Simulation summary

| compound | space group | method | remark | formation energy [eV per atom] |
|---|---|---|---|---|
| SbSe₂ | C2/m | rVV10 | - | -0.18 |
| Fr₂Na₃Cl₅ | C2/m | PET-MAD-S 1.6 (machine-learned potential) | - | -2.09 |
| TaPtAl | F-43m | RPA@r²SCAN | - | -0.69 |
| CsKS | R-3m | r²SCAN | - | -1.24 |
| BeCuSb | R-3m | PET-OMAD-S (machine-learned potential) | - | 0.12 |
| Hf₂Ir | I4/mcm | MACE-MPA-0 (machine-learned potential) | - | -0.70 |
| Cu₂CrO₂ | P-3m1 | r²SCAN | not the ground state | -1.29 |
| WVSe₂Te₂ | P3m1 | SCAN+rVV10 | - | -0.41 |